DFT results

With rVV10, we obtain for rhombohedral dilithium cyanamide (Li2CN2) (No. 166) a calculated band gap of 3.67 eV.
Calculations on CO2 (R-3c) with rVV10 yield a lowest optical phonon at the zone centre (negative if imaginary) of 27.50 cm⁻¹.
With hybrid DFT (HSE06), we obtain for monoclinic Cu2ZnGeS3Te (No. 8) a calculated smallest direct gap of 1.216 eV.
Calculations on tetragonal Cs2SrF4 (No. 139) (+1% biaxial strain in the (001) plane) with hybrid DFT (HSE06) yield a calculated smallest direct gap of 7.577 eV, an energy relative to the unstrained cell of 0.956 meV/atom and a mean in-plane stress, positive in tension of 0.617 GPa.
With vdW-DF3-opt1, we obtain for monoclinic Ba2MgCdAu4Zn4 (No. 12) (remark: doubtful: it includes the strain energy of another functional's geometry) a formation energy of -0.48 eV per atom.
Calculations on tetragonal NbAuAl2 (No. 123) with PET-OMat-S (machine-learned potential) (remark: without LO-TO splitting) yield a highest zone-center phonon of 312 cm⁻¹.
Calculations on monoclinic AgBi3O6 (No. 10) with vdW-DF3-opt1 yield a calculated band gap of 0.72 eV.
Calculations on hexagonal diyttrium dioxide sulfide with MACE-MPA-0 (machine-learned potential) yield a volume of 16.7 Å³ per atom.
With PET-MAD-S 1.6 (machine-learned potential), we obtain for rhombohedral KInC2O6 (No. 148) (-0.8% biaxial strain in the (0001) plane) a volume of 13.1 Å³ per atom.
With PET-OMAD-S+D3(BJ) (machine-learned potential), we obtain for MgCdHg2Se4 (I-42m) (+0.8% uniaxial strain along [100]) an energy relative to the unstrained cell of 0.122 meV/atom and a uniaxial stress, positive in tension of 0.172 GPa.
Calculations on monoclinic Pd3Ag2AuO6 (No. 10) with DFT (PBEsol) yield a volume of 13.5 Å³ per atom.
Calculations on BeO (P42/mnm) with WC yield a calculated band gap of 7.17 eV. Measurements on BeO (adamantine) find a band gap of 10.5 eV (300 K).